Simulation summary

DFT-HSE06 run on θ-aluminum oxide in C2/m, #12, hydrogen–vacancy defect pair (H_i–Va_Al), charge -1, spin 1/2, on the Al site with 4 O at a mean 1.77 Å, about Cs symmetry, nucleus: O with 2 Al at 1.89 to 1.90 Å, with the most spin finished: net p-electron spin within the atom's projector augmented-wave sphere = 0.711 electrons
DFT-HSE06 run on ferroelectric orthorhombic hafnia, titanium–scandium defect pair (Ti_Hf–Sc_Hf), charge 0, spin 1/2, about C1 symmetry, nucleus: O with 1 Ti at 2.03 Å, 1 Hf at 2.30 Å and 1 Sc at 2.38 Å, with the most spin (remark: a lower, rearranged state exists; the electron may be partly the host's own) finished: net p-electron spin within the atom's projector augmented-wave sphere = 0.676 electrons